Calculated properties

[PBEsol] Ti6In2N (No. 225), (111) face, t_film = 19.1 Å: density of states within about 0.2 eV of the Fermi energy = 1.420 states/eV per atom